Formula	Symmetry	System	Functional	Remark	Result
MoTaN	P4/nmm, #129	substitutional Sb on the Mo site, with 25% antimony	r2SCAN+rVV10	-	density of states N(E) averaged over approximately E_F ± 0.4 eV 0.368 states/eV per atom
ordered Ta0.5Nb0.5Al	P4/mmm, #123	-	r2SCAN meta-GGA	-	density of states N(E) averaged over approximately E_F ± 0.4 eV 0.453 states/eV per atom
Pd3Cu5	Cmmm	neutral Cu vacancy (site 3 of 3), 32-atom cell	r2SCAN meta-GGA	-	density of states N(E) averaged over approximately E_F ± 0.4 eV 0.488 states/eV per atom
In4Ba9N	P-1, #2	substitutional Bi on the In site, 1 of 8 replaced	TM	-	density of states N(E) averaged over approximately E_F ± 0.4 eV 0.964 states/eV per atom
In4Pd11FeMg12	C2/m, #12	-	r2SCAN meta-GGA	-	density of states N(E) averaged over approximately E_F ± 0.4 eV 0.362 states/eV per atom; spin polarization near the Fermi level -4.50 %; maximum site-projected spin moment 2.838 μB
Ti2PS2	R-3m, #166	substitutional vanadium on the Ti site, 1 of 14 replaced	HSE06+D3(BJ)	-	density of states N(E) averaged over approximately E_F ± 0.4 eV 0.289 states/eV per atom; spin polarization near the Fermi level -1.70 %; total magnetic moment per cell 2.833 μB; maximum site-projected spin moment 2.083 μB
NpOS	P4/nmm, #129	-	r2SCAN meta-GGA	doubtful	density of states N(E) averaged over approximately E_F ± 0.4 eV 0.802 states/eV per atom; spin polarization near the Fermi level 99.39 %
C38-type manganese aluminum germanide	-	substitutional As on the Al site, 1 of 8 replaced	r2SCAN meta-GGA	-	density of states N(E) averaged over approximately E_F ± 0.4 eV 0.435 states/eV per atom; spin polarization near the Fermi level 10.75 %; total magnetic moment per cell 21.75 μB; maximum site-projected spin moment 3.034 μB
Pd5Ba	P6/mmm, #191	substitutional La on the Ba site, 1 of 6 replaced	r2SCAN+D3(BJ)+SOC	-	density of states N(E) averaged over approximately E_F ± 0.4 eV 0.822 states/eV per atom
Cd4Pt4La3	Immm, #71	-	BEEF-vdW	-	density of states N(E) averaged over approximately E_F ± 0.4 eV 0.565 states/eV per atom
LaMnIn5	P4/mmm	neutral La-on-Mn antisite, 28-atom cell	HSE06 hybrid DFT	-	density of states N(E) averaged over approximately E_F ± 0.4 eV 0.416 states/eV per atom; spin polarization near the Fermi level -1.75 %; total magnetic moment per cell 12.1 μB; maximum site-projected spin moment 4.293 μB
ZrHf2Co6Si6	Fmmm, #69	substitutional Ga on the Si site (site 2 of 2), 1 of 18 replaced	HSE06 hybrid DFT	-	density of states N(E) averaged over approximately E_F ± 0.4 eV 0.292 states/eV per atom